Calculated properties

crystal, lab value, functional, total magnetic moment per atom [μB per atom]
Ni3Sn-type Sc3In, saturation moment per atom = 0.05 μB, DFT (PBE), 0.36